When Pca2₁ ZrO2 with 3.12% Sc on cation sites and 1.56% H on anion sites (zero stress, single Zr31ScO63H SQS, single domain, axis 1 ∥ long axis, axis 3 ∥ P (fluorite reference)) is calculated with r2SCAN (remark: not checked against measurements), the piezoelectric constant d33 is -1.7 pm/V, the piezoelectric constant d31 is -3.6 pm/V, the piezoelectric constant d32 is -3.0 pm/V, the piezoelectric constant d15 is -3.6 pm/V, the piezoelectric constant d24 is 8.2 pm/V and the piezoelectric constant d33,f of a clamped film (along c) is -3.65 pm/V.

When Y_1 on Pd(100) is calculated with PBEsol (remark: the same calculation in r2SCAN+rVV10 missed its lab check on metal adatoms), the adsorption energy from the free atom (negative if bound) is -7.540 eV.

When a monolayer of SnS2 atop a polar Al2Se3 monolayer isostructural with α-In2Se3 (1×1 polar layer strained to the 1×1 SnS2 lattice, with its polarization and tetrahedrally coordinated side toward the overlayer) is calculated with rev-vdW-DF2 (remark: not checked against measurements; rough, as the gap is nearly or fully closed), the valence band maximum relative to the vacuum above is -5.468 eV and the conduction band minimum relative to the vacuum above is -5.476 eV.

We ran optB88-vdW//rev-vdW-DF2 on Si2H6 adsorbed on Si-terminated MnP-type RhSi(011) (axes b < a < c) precovered with 12.6 Si per nm² (1.58 nm² cell) (remark: the same calculation in rev-vdW-DF2 missed its lab check on clean surfaces; an adsorbed state may be short-lived; the search may have missed a lower arrangement of the layer; the clean surface was searched harder than the layer; it binds differently on the clean surface) and found that its change in adsorption energy from the clean surface (positive if weaker) is 0.22 eV.

We ran r2SCAN-D4/SMD//B3LYP-D4 with no outer waters on the aqueous conversion of [Y(C3H2O4)(OH)(H2O)4] (pentagonal bipyramidal, singlet, ligand bound by 2 carboxyl O) to [Y(C3H2O4)(OH)(H2O)6] (dodecahedral, singlet, ligand bound by 1 carboxyl O) (balanced by liquid water; ligand, in any protonation state: malonate) (remark: not checked against measurements) and found that its standard Gibbs energy change at 25 °C is 16.5 kJ/mol.

We ran harmonic transition-state theory on r2SCAN+rVV10//rev-vdW-DF2 on the reaction Al(CH3CH(CH2)CH3)2Cl* → Al(CH3CH(CH2)CH3)Cl* + CH3CH(CH2)CH3* on Al/Cu-terminated η2-CuAl(001) (axes b < c < a) (remark: the same calculation in rev-vdW-DF2 missed its lab check on barriers; no saddle was found on the path) and found that its log10 of the forward rate constant in s⁻¹ (200 °C) is 11.8, its log10 of the forward rate constant in s⁻¹ (300 °C) is 12.2, its log10 of the forward rate constant in s⁻¹ (400 °C) is 12.5, its log10 of the backward rate constant in s⁻¹ (300 °C, per site at unit coverages) is 11.5 and its log10 of the reaction probability per collision from the gas (300 °C) is 0.0.

We ran r2SCAN on Cl interstitial close to the Si(001)/Si4O5N2 interface (0.1 Å into the Si from interface 2, bonded to 1 Si at charge +1 and to 1 Si at charge -1, E_F at the Si VBM, vs. Cl2 molecules) (remark: one site in one model; includes a wider rearrangement of the stack; the defect moves or rebonds away from this site; not converged with the cell's size; not checked against measurements) and found that its formation energy (charge -1) is 0.58 eV.

When an O atom (bonded to 2 Ga and 1 Zn; 2.85 Å from the defect) at an O vacancy holding two H (charge +2; as one H on metal and a hydroxyl; the missing O was bonded to 3 Ga; nearest metals Ga at 1.6 Å, Ga at 2.6 Å, Ga at 3.0 Å, Ga at 3.3 Å and Ga at 3.3 Å) in amorphous Ga-Zn oxide (Ga:Zn = 5:1) is calculated with HSE06 on r2SCAN geometries (remark: such values missed their lab check; a learned potential made the glass), the quadrupole coupling C_Q of ¹⁷O is -5.89 MHz.

When AlN (P63mc) at a doping level of 1.3×10²¹ cm⁻³ (2.78% substitution of Al by Ge) (regularly spaced neutral dopants, constrained to the pristine r2SCAN cell, no SO coupling) is calculated with HSE06 on r2SCAN geometries (remark: not checked against measurements; the conduction band edge is ill-defined), the shift on doping of the lowest level into which the conduction band edge splits (minority spin) is -0.460 eV, the spectral weight of the lowest level into which the conduction band edge splits (minority spin) is 61 %, the shift on doping of the second-lowest level into which the conduction band edge splits (minority spin) is 0.493 eV and the spectral weight of the second-lowest level into which the conduction band edge splits (minority spin) is 38 %.

When aqueous Al-P scission with HCl as the etching species (AlCl2(H2O)-PH2 cluster for AlP) (microsolvated by 3 additional H2O, c(preassociated etchant) = 1 mol/L, entering ligand first adds to the metal center) is calculated with ωB97M-V/C-PCM//B3LYP-D4 (remark: this method missed its lab check; the metal has fewer neighbors than in many solids, so may react far more easily than its film; the metal may hold too few waters; ωB97M-V's barriers on metals are below measured ones), the Gibbs energy barrier at 25 °C (largest rise from the reactants or any minimum reached first) is 54.3 kJ/mol and the log10 of the Eyring rate per bond in s⁻¹ (25 °C, 1 mol/L of preassociated etchant) is 3.3.

When HfO2 (orthorhombic, Pca21, polar) with 1.56% of the anions replaced by S (unclamped Hf32O63S supercell, homogeneous polarization inversion that interconverts the polar and nonpolar layers) is calculated with r2SCAN+rVV10, the mean travel of the anions relative to the cations is 0.574 Å and the effective charge of an anion over its travel is -1.94 e.

We ran rev-vdW-DF2 on SiH3Cl adsorbed on Ni/Si-terminated NiSi(111) precovered with 1.9 dmap per nm² (1.54 nm² cell, dmap: 1-dimethylamino-2-propoxide) (remark: this method missed its lab check on clean surfaces; the layer has a lower arrangement that the search missed) and found that its adsorption energy (negative if bound) is -0.66 eV.

We ran optB88-vdW//rev-vdW-DF2 on Ir(CH2CHCH2)3* → Ir(CH2CHCH2)2(CH2CHCH)* + H* on Ir(111) precovered with 5.0 O/nm² (lateral cell area: 1.61 nm²) (remark: the same calculation in rev-vdW-DF2 missed its lab check on clean surfaces' barriers; the barrier may be far too high, as the top wasn't joined to the reactant; the barrier may be too low, as DFT didn't follow the whole path; no saddle, as the path falls straight to the products) and found that its energy of the proposed path's top above the adsorbed reactant is 0.40 eV.

When gaseous PtO2 (name: platinum dioxide) is calculated with G0W0@ωB97X-D3(BJ)//ωB97X-D3(BJ) (remark: not checked against measurements), the binding energy of occupied level 7 (counted from the highest, with levels of like energy grouped) is 29.4 eV and the binding energy of occupied level 8 (counted from the highest, with levels of like energy grouped) is 31.6 eV.

We ran optB88-vdW//rev-vdW-DF2 on Ru(acac)2(CO)2 adsorbed on Ru(10-11) (acac: acetylacetonate) (remark: the same calculation in rev-vdW-DF2 missed its lab check on binding energies) and found that its harmonic free energy of adsorption at 10 Pa (200 °C) is -2.69 eV, its harmonic free energy of adsorption at 10 Pa (300 °C) is -2.31 eV and its harmonic free energy of adsorption at 10 Pa (400 °C) is -1.94 eV.

When an intermediate formed when WH3Cl2 undergoes gas-phase ligand exchange with AlH3 to yield WH4Cl and AlH2Cl (spin doublet, holding both the reactant bond and the product bond) is calculated with ωB97X-D3(BJ), the net spin population on the first reactant's atoms is 0.92.